With r2SCAN-L, we obtain for Zr replacing Sr in cubic SrAg5 (F-43m) (1 in 4) a density of states within about 0.4 eV of the Fermi level of 0.456 states/eV per atom.